{"formula": "orthorhombic MgGeN2(010) with a hexagonal ZnO(11-20) overlayer", "xc": "r²SCAN+rVV10", "work of separation per unit area [J m⁻²]": 3.42, "minimum atom–atom distance between film and substrate [Å]": 1.87, "dipole potential step across the interface [eV]": 0.395}
{"formula": "cubic PbSe(111) with a trigonal Er2O2Se(0001) overlayer", "xc": "r²SCAN+rVV10", "work of separation per unit area [J m⁻²]": 0.292, "minimum atom–atom distance between film and substrate [Å]": 2.85, "dipole potential step across the interface [eV]": -0.00913}
{"formula": "R-3c AlF3(11-20) on Cmc21 BaZnF4(010)", "xc": "r²SCAN+rVV10", "work of separation per unit area [J m⁻²]": 0.916, "minimum atom–atom distance between film and substrate [Å]": 1.89, "dipole potential step across the interface [eV]": 4.63}
{"formula": "tetragonal AgYTe2(001) with a cubic NaI(100) overlayer", "xc": "r²SCAN+rVV10", "work of separation per unit area [J m⁻²]": 0.251, "minimum atom–atom distance between film and substrate [Å]": 3.16, "dipole potential step across the interface [eV]": -0.999}
{"formula": "orthorhombic YF3(101) with a cubic CaF2(111) overlayer", "xc": "r²SCAN+rVV10", "work of separation per unit area [J m⁻²]": 0.874, "minimum atom–atom distance between film and substrate [Å]": 2.21, "dipole potential step across the interface [eV]": -0.595}
{"formula": "hexagonal BN(0001) with a cubic GaN(110) overlayer", "xc": "r²SCAN+rVV10", "work of separation per unit area [J m⁻²]": 0.374, "minimum atom–atom distance between film and substrate [Å]": 3.21, "dipole potential step across the interface [eV]": 0.331}
{"formula": "cubic TbHg(110)/cubic ZnS(110) stack", "xc": "r²SCAN+rVV10 with HSE06 band edges", "remark": "this method failed a lab check: a barrier's change between two metals on one substrate; 4f levels left out", "Schottky barrier to the conduction band [eV]": 0.964, "Schottky barrier to the valence band [eV]": 2.44}
{"formula": "cubic PbF2(111) with a rhombohedral Bi3Se4(0001) overlayer", "xc": "r²SCAN+rVV10", "remark": "this method failed a lab check: work of separation", "work of separation per unit area [J m⁻²]": 0.335}
{"formula": "P4/nmm PbClF(001) on P-42m AgIn5Se8(001)", "xc": "r²SCAN+rVV10", "work of separation per unit area [J m⁻²]": 0.410, "minimum atom–atom distance between film and substrate [Å]": 2.88, "dipole potential step across the interface [eV]": 0.418}
{"formula": "hexagonal CdS(10-10) with a cubic ZnTe(100) overlayer", "xc": "r²SCAN+rVV10 with HSE06 band edges", "barrier height for holes going from the film to the substrate [eV]": 1.17, "barrier height for electrons going from the substrate to the film [eV]": 1.01}
{"formula": "CdSe(000-1) covered by Ru2Si", "xc": "r2SCAN", "specific interfacial energy [J m⁻²]": 1.19}
{"formula": "rhombohedral InF3(0001) with a hexagonal Ta5N6(0001) overlayer", "xc": "r²SCAN+rVV10", "minimum atom–atom distance between film and substrate [Å]": 2.06, "dipole potential step across the interface [eV]": -0.806}
{"formula": "Pm-3m FeCo(110) on P31c Si3N4(10-10)", "xc": "r²SCAN+rVV10", "remark": "this method failed a lab check: work of separation", "work of separation per unit area [J m⁻²]": 2.37}
{"formula": "1L-MoTe2/1L-HfNCl", "xc": "r²SCAN+rVV10 with HSE06 band edges", "barrier height for electrons going from the bottom layer to the top layer [eV]": 0.442}
{"formula": "cubic Pd(100)/monoclinic Ga2O3(100) stack, coincidence cell 2", "xc": "r²SCAN+rVV10 with HSE06 band edges", "remark": "this method failed a lab check: a barrier's change between two metals on one substrate", "Schottky barrier to the conduction band [eV]": 0.733, "Schottky barrier to the valence band [eV]": 3.43, "expt.": "Pd on Ga2O3 (β): Schottky barrier for electrons = 1.27 eV (single crystal, (010) face, 300 K, internal photoemission)"}
{"formula": "cubic Ge(110) with a cubic PbF2(110) overlayer, coincidence cell 2", "xc": "r²SCAN+rVV10", "work of separation per unit area [J m⁻²]": 0.882, "minimum atom–atom distance between film and substrate [Å]": 1.89, "dipole potential step across the interface [eV]": -1.34}